With r²SCAN+rVV10, we obtain for monoclinic K6IBr5 (space group C2/m, no. 12) an electron effective mass for density of states calculations of 0.38 mₑ, a CB effective density of states at room temperature of 5.8e+18 cm⁻³, a CB1–CB2 separation of 1.71 eV, an effective hole mass of 6.2 mₑ, a m_dh* of 5.8 mₑ and a VB effective density of states at room temperature of 3.5e+20 cm⁻³. With r²SCAN+rVV10, we obtain for tetragonal Ag2RbSbS4 (space group I-42m, no. 121) an electron effective mass for density of states calculations of 0.26 mₑ, a CB effective density of states at room temperature of 3.3e+18 cm⁻³, a CB1–CB2 separation of 2.10 eV, an effective hole mass of 0.63 mₑ, a m_dh* of 0.63 mₑ and a VB effective density of states at room temperature of 1.3e+19 cm⁻³. Calculations on rhombohedral NpY3Li4Te8 (space group R-3m, no. 166) with r²SCAN+rVV10 yield an electron effective mass for density of states calculations of 0.62 mₑ, a CB effective density of states at room temperature of 1.2e+19 cm⁻³, a separation between the lowest conduction band and the next one of the same spin of 0.00 eV, a separation between the spin-up and spin-down conduction band minima of 0.13 eV, an effective hole mass of 0.60 mₑ and a m_dh* of 1.5 mₑ. With r2SCAN meta-GGA, we obtain for trigonal VPaSiO6 (space group P312, no. 149) an electron effective mass for density of states calculations of 4.4 mₑ, a CB effective density of states at room temperature of 2.3e+20 cm⁻³, a separation between the lowest conduction band and the next one of the same spin of 0.07 eV, an effective hole mass of 12 mₑ, a m_dh* of 14 mₑ and a VB effective density of states at room temperature of 1.3e+21 cm⁻³. With r2SCAN meta-GGA, we obtain for kesterite copper zinc germanium sulfide (space group I-4, no. 82) an electron effective mass for density of states calculations of 0.20 mₑ, a CB effective density of states at room temperature of 2.3e+18 cm⁻³, a CB1–CB2 separation of 1.12 eV, an effective hole mass of 0.93 mₑ, a m_dh* of 1.2 mₑ and a VB effective density of states at room temperature of 3.1e+19 cm⁻³. With r²SCAN+rVV10, we obtain for triclinic C11H14ClNO3S (space group P-1, no. 2) an electron effective mass for density of states calculations of 5.5 mₑ, a CB effective density of states at room temperature of 3.2e+20 cm⁻³, a CB1–CB2 separation of 0.16 eV, an effective hole mass of 9.7 mₑ, a m_dh* of 8.7 mₑ and a VB effective density of states at room temperature of 6.5e+20 cm⁻³. Calculations on LiCoAsO4 (space group P21/m) with r²SCAN+U yield an electron effective mass for density of states calculations of 0.45 mₑ, a CB effective density of states at room temperature of 7.6e+18 cm⁻³, a separation between the lowest conduction band and the next one of the same spin of 0.31 eV, an effective hole mass of 6.6 mₑ, a m_dh* of 6.3 mₑ and a VB effective density of states at room temperature of 3.9e+20 cm⁻³. Calculations on orthorhombic K2Se (potassium selenide) (space group Pnma, no. 62) with r²SCAN+rVV10 yield an electron effective mass for density of states calculations of 0.30 mₑ, a CB effective density of states at room temperature of 4.1e+18 cm⁻³, a CB1–CB2 separation of 1.40 eV, an effective hole mass of 4.9 mₑ, a m_dh* of 6.0 mₑ and a VB effective density of states at room temperature of 3.7e+20 cm⁻³. Calculations on (NH4)2Fe3(P2O7)2·2H2O (space group P21/c) with r²SCAN+U+rVV10 yield an electron effective mass for density of states calculations of 6.2 mₑ, a CB effective density of states at room temperature of 3.9e+20 cm⁻³, a separation between the lowest conduction band and the next one of the same spin of 0.11 eV, an effective hole mass of 41 mₑ, a m_h* (∥ layers) of 28 mₑ and a m_dh* of 16 mₑ. With r²SCAN+U+rVV10, we obtain for monoclinic MoPbCl6 (space group C2/c, no. 15) an electron effective mass for density of states calculations of 8.8 mₑ, a CB effective density of states at room temperature of 6.5e+20 cm⁻³, a separation between the lowest conduction band and the next one of the same spin of 1.11 eV, an effective hole mass of 4.5 mₑ, a m_dh* of 5.4 mₑ and a VB effective density of states at room temperature of 3.1e+20 cm⁻³. With r²SCAN+rVV10, we obtain for monoclinic GaK3Se3 (space group P21/c, no. 14) an electron effective mass for density of states calculations of 0.30 mₑ, a CB effective density of states at room temperature of 4.1e+18 cm⁻³, a CB1–CB2 separation of 0.12 eV, an effective hole mass of 3.3 mₑ, a m_dh* of 4.7 mₑ and a VB effective density of states at room temperature of 2.5e+20 cm⁻³. With r²SCAN+rVV10, we obtain for PdSBr2 (space group P-1) an electron effective mass for density of states calculations of 2.3 mₑ, a CB effective density of states at room temperature of 9e+19 cm⁻³, a CB1–CB2 separation of 0.02 eV, an effective hole mass of 1.5 mₑ, a m_dh* of 3.5 mₑ and a VB effective density of states at room temperature of 1.6e+20 cm⁻³. With r2SCAN meta-GGA, we obtain for cubic ThPdBa2O6 (space group Fm-3m, no. 225) an electron effective mass for density of states calculations of 4.5 mₑ, a CB effective density of states at room temperature of 2.4e+20 cm⁻³, a CB1–CB2 separation of 0.00 eV, an effective hole mass of 3.0 mₑ, a m_dh* of 11 mₑ and a VB effective density of states at room temperature of 9.4e+20 cm⁻³. Calculations on trigonal BaAg2C2O6 (space group P-3, no. 147) with r²SCAN+rVV10 yield an electron effective mass for density of states calculations of 0.68 mₑ, a CB effective density of states at room temperature of 1.4e+19 cm⁻³, a CB1–CB2 separation of 2.15 eV, an effective hole mass of 5.1 mₑ, a m_dh* of 14 mₑ and a VB effective density of states at room temperature of 1.3e+21 cm⁻³. Calculations on Cs2CuAl3F12 (space group R-3m) with r2SCAN meta-GGA yield an electron effective mass for density of states calculations of 0.54 mₑ, a CB effective density of states at room temperature of 9.9e+18 cm⁻³, a CB1–CB2 separation of 2.23 eV and a ΔE(VB1–VB2) of 0.00 eV. Calculations on tetragonal PbSbSe2F (space group P4/nmm, no. 129) with r²SCAN+rVV10 yield an electron effective mass for density of states calculations of 1.2 mₑ, a CB effective density of states at room temperature of 3.5e+19 cm⁻³, a CB1–CB2 separation of 0.00 eV, an effective hole mass of 0.062 mₑ, a m_dh* of 0.50 mₑ and a VB effective density of states at room temperature of 9e+18 cm⁻³. Calculations on AgHIBr (space group R3m) with r²SCAN+rVV10 yield an electron effective mass for density of states calculations of 0.31 mₑ, a CB effective density of states at room temperature of 4.3e+18 cm⁻³, a CB1–CB2 separation of 2.25 eV, an effective hole mass of 1.2 mₑ, a m_dh* of 2.7 mₑ and a VB effective density of states at room temperature of 1.1e+20 cm⁻³. With r²SCAN+U+rVV10, we obtain for FrTlMnCl4 (space group P21/m) an electron effective mass for density of states calculations of 2.3 mₑ, a CB effective density of states at room temperature of 8.9e+19 cm⁻³, a separation between the lowest conduction band and the next one of the same spin of 0.20 eV, an effective hole mass of 2.5 mₑ, a m_dh* of 5.0 mₑ and a VB effective density of states at room temperature of 2.8e+20 cm⁻³. Calculations on triclinic AlC3NH8Cl2 (space group P-1, no. 2) with r²SCAN+rVV10 yield an electron effective mass for density of states calculations of 1.8 mₑ, a CB effective density of states at room temperature of 6.3e+19 cm⁻³, a CB1–CB2 separation of 0.54 eV, an effective hole mass of 4.2 mₑ, a m_dh* of 5.9 mₑ and a VB effective density of states at room temperature of 3.6e+20 cm⁻³. With r²SCAN+rVV10, we obtain for rhombohedral Na2Ge(OH)6 (sodium hexahydroxogermanate) (space group R-3, no. 148) an electron effective mass for density of states calculations of 0.42 mₑ, a CB effective density of states at room temperature of 6.8e+18 cm⁻³, a CB1–CB2 separation of 3.53 eV, an effective hole mass of 7.7 mₑ, a m_dh* of 17 mₑ and a VB effective density of states at room temperature of 1.7e+21 cm⁻³. Calculations on monoclinic MoScO4F (space group C2/m, no. 12) with r2SCAN meta-GGA yield an electron effective mass for density of states calculations of 3.0 mₑ, a CB effective density of states at room temperature of 1.3e+20 cm⁻³, a CB1–CB2 separation of 0.18 eV, an effective hole mass of 4.7 mₑ, a m_dh* of 8.9 mₑ and a VB effective density of states at room temperature of 6.7e+20 cm⁻³. With r2SCAN meta-GGA, we obtain for ZrP2O7 (space group Pnnm) an electron effective mass for density of states calculations of 0.96 mₑ, a CB effective density of states at room temperature of 2.4e+19 cm⁻³, a CB1–CB2 separation of 0.13 eV, an effective hole mass of 2.7 mₑ, a m_dh* of 3.2 mₑ and a VB effective density of states at room temperature of 1.4e+20 cm⁻³. With r²SCAN+rVV10, we obtain for orthorhombic NpZnCsS3 (space group Cmcm, no. 63) an electron effective mass for density of states calculations of 0.49 mₑ, a CB effective density of states at room temperature of 8.6e+18 cm⁻³, a separation between the lowest conduction band and the next one of the same spin of 0.23 eV, a separation between the spin-up and spin-down conduction band minima of 0.25 eV, an effective hole mass of 1.0 mₑ and a m_dh* of 3.1 mₑ. With r²SCAN+rVV10, we obtain for K2NaLuP2 (space group Ibam) an electron effective mass for density of states calculations of 1.2 mₑ, a CB effective density of states at room temperature of 3.2e+19 cm⁻³, a CB1–CB2 separation of 0.02 eV, an effective hole mass of 1.2 mₑ, a m_dh* of 2.3 mₑ and a VB effective density of states at room temperature of 9e+19 cm⁻³. With r²SCAN+U+rVV10, we obtain for CsTlNiBr4 (space group P21/m) an electron effective mass for density of states calculations of 15 mₑ, a CB effective density of states at room temperature of 1.5e+21 cm⁻³, a separation between the lowest conduction band and the next one of the same spin of 0.01 eV, an effective hole mass of 1.4 mₑ, a m_dh* of 1.6 mₑ and a VB effective density of states at room temperature of 5e+19 cm⁻³. Calculations on monoclinic YP7 (space group P21/c, no. 14) with r2SCAN meta-GGA yield an electron effective mass for density of states calculations of 2.2 mₑ, a CB effective density of states at room temperature of 8.4e+19 cm⁻³, a CB1–CB2 separation of 0.00 eV, an effective hole mass of 0.83 mₑ, a m_dh* of 2.1 mₑ and a VB effective density of states at room temperature of 7.7e+19 cm⁻³. Calculations on C10H14B2CdCl4N2O4 (space group P-1) with r²SCAN+rVV10 yield an electron effective mass for density of states calculations of 4.0 mₑ, a CB effective density of states at room temperature of 2e+20 cm⁻³, a CB1–CB2 separation of 0.06 eV, an effective hole mass of 2.9 mₑ, a m_dh* of 7.3 mₑ and a VB effective density of states at room temperature of 5e+20 cm⁻³. Calculations on monoclinic Sc2AgKBr8 (space group P2/m, no. 10) with r²SCAN+rVV10 yield an electron effective mass for density of states calculations of 7.7 mₑ, a CB effective density of states at room temperature of 5.3e+20 cm⁻³, a CB1–CB2 separation of 0.42 eV, an effective hole mass of 1.6 mₑ, a m_dh* of 2.5 mₑ and a VB effective density of states at room temperature of 1e+20 cm⁻³. With r²SCAN+rVV10, we obtain for C3H6O2 (space group P21/c) an electron effective mass for density of states calculations of 2.9 mₑ, a CB effective density of states at room temperature of 1.3e+20 cm⁻³, a CB1–CB2 separation of 0.17 eV, an effective hole mass of 5.9 mₑ, a m_dh* of 7.0 mₑ and a VB effective density of states at room temperature of 4.6e+20 cm⁻³. With r²SCAN+U, we obtain for Mo2O2(PO4)(P2O7) (space group C2/c) an electron effective mass for density of states calculations of 7.4 mₑ, a CB effective density of states at room temperature of 5.1e+20 cm⁻³, a separation between the lowest conduction band and the next one of the same spin of 0.00 eV, a separation between the spin-up and spin-down conduction band minima of 1.88 eV, an effective hole mass of 2.5 mₑ and a m_dh* of 3.8 mₑ. Calculations on triclinic Nb2Li8O9 (space group P-1, no. 2) with r2SCAN meta-GGA yield an electron effective mass for density of states calculations of 3.1 mₑ, a CB effective density of states at room temperature of 1.4e+20 cm⁻³, a CB1–CB2 separation of 0.02 eV, an effective hole mass of 8.1 mₑ, a m_dh* of 11 mₑ and a VB effective density of states at room temperature of 8.6e+20 cm⁻³. With r²SCAN+rVV10, we obtain for cubic Hg3Te2Br2 (space group I213, no. 199) an electron effective mass for density of states calculations of 1.2 mₑ, a CB effective density of states at room temperature of 3.2e+19 cm⁻³, a CB1–CB2 separation of 0.00 eV, an effective hole mass of 1.7 mₑ, a m_dh* of 7.3 mₑ and a VB effective density of states at room temperature of 5e+20 cm⁻³.